{"formula": "HfPtPdCu(100) surface", "sg": "I-4m2, no. 119", "case": "5.9 Å film", "xc": "DFT (PBEsol)", "work function [eV]": 4.46}
{"formula": "MoPt₃(100) surface", "sg": "I4/mmm, no. 139", "case": "3.9 Å film", "xc": "r2SCAN meta-GGA", "work function [eV]": 5.56}
{"formula": "Sc₂Ni₂Zn", "case": "(010)-oriented film, about 8 Å thick (on the ordered crystal's own axes), with Co for the outermost Ni", "xc": "optPBE-vdW", "work function [eV]": 4.01}
{"formula": "Hf₂NbC₃(10-10) surface", "sg": "P-3m1, no. 164", "case": "5.6 Å film", "xc": "r2SCAN+SOC", "work function [eV]": 3.67}
{"formula": "CoNi2Se4", "sg": "C2/m", "case": "(010) surface, 3.6 Å film", "xc": "HSE06 hybrid DFT", "work function [eV]": 5.07}
{"formula": "Ca₂MgRh₃", "case": "(10-10)-oriented film, about 10 Å thick (on the ordered crystal's own axes), with La for the outermost Ca", "xc": "rev-vdW-DF2", "work function [eV]": 3.07}
{"formula": "SrRh₂As₂(101) surface", "sg": "I4/mmm, no. 139", "case": "7.6 Å film", "xc": "HSE06 hybrid DFT", "work function [eV]": 4.08}
{"formula": "Ni₂AuCu(100) surface", "sg": "I-4m2, no. 119", "case": "7.3 Å film", "xc": "BEEF-vdW", "work function [eV]": 5.06}
{"formula": "YPdZn(10-10) surface", "sg": "P-62m, no. 189", "case": "12.5 Å film", "xc": "r2SCAN+D3(BJ)", "work function [eV]": 3.22}
{"formula": "YSc2S3", "sg": "P-3m1", "case": "(10-10) surface, 9.6 Å film", "xc": "DFT (PBEsol)", "work function [eV]": 3.68}
{"formula": "FePd₂Au(110) surface", "sg": "P4/mmm, no. 123", "case": "7.8 Å film", "xc": "DFT (PBEsol)", "work function [eV]": 5.00}
{"formula": "Ti₃MoPt(001) surface", "sg": "Cmcm, no. 63", "case": "6.6 Å film", "xc": "HSE06 hybrid DFT", "work function [eV]": 4.54}
{"formula": "BaCoF₆(11-20) surface", "sg": "R-3m, no. 166", "case": "7.3 Å film", "xc": "DFT (PBEsol)", "remark": "doubtful", "work function [eV]": 7.45}
{"formula": "SrSn₅(010) surface", "sg": "Immm, no. 71", "case": "6.9 Å film", "xc": "DFT (PBEsol)", "remark": "doubtful: the k-mesh, or the interpolation on it, may be too coarse", "work function [eV]": 4.02}
{"formula": "Hf₈Sn(100) surface", "sg": "I4/mmm, no. 139", "case": "4.7 Å film", "xc": "DFT (PBEsol)", "work function [eV]": 3.62}
{"formula": "Ca2ScO3", "sg": "Immm", "case": "(001) surface, 4.9 Å film", "xc": "DFT (PBEsol)", "work function [eV]": 2.88}
{"formula": "GeSi3C3Sn", "sg": "Amm2", "case": "(010) surface, 13.8 Å film", "xc": "r2SCAN+SOC", "work function [eV]": 4.93}
{"formula": "ZrNbMn₂(110) surface", "sg": "P4/mmm, no. 123", "case": "6.5 Å film", "xc": "r2SCAN meta-GGA", "remark": "doubtful", "work function [eV]": 4.18}
{"formula": "Mn₃ReO₆(010) surface", "sg": "P2₁/c, no. 14", "case": "7.8 Å film", "xc": "DFT (PBEsol)", "remark": "not the ground state; doubtful", "work function [eV]": 4.20}
{"formula": "Bi2Te3-type indium sesquitelluride", "case": "isolated sheet, 1 layer", "xc": "r2SCAN meta-GGA", "work function [eV]": 5.60}
{"formula": "CrP2", "sg": "C2/m", "case": "(100) surface, 7.1 Å film", "xc": "HSE03", "work function [eV]": 4.67}
{"formula": "CaScAuTe₃(100) surface", "sg": "P2₁/m, no. 11", "case": "7.8 Å film", "xc": "DFT (PBEsol)", "remark": "doubtful", "work function [eV]": 4.49}
{"formula": "HfPt₂Au(110) surface", "sg": "P4/mmm, no. 123", "case": "9.7 Å film", "xc": "r2SCAN meta-GGA", "work function [eV]": 4.79}
{"formula": "TaNi₂Te₃", "case": "isolated sheet", "xc": "DFT (PBEsol)", "work function [eV]": 4.55}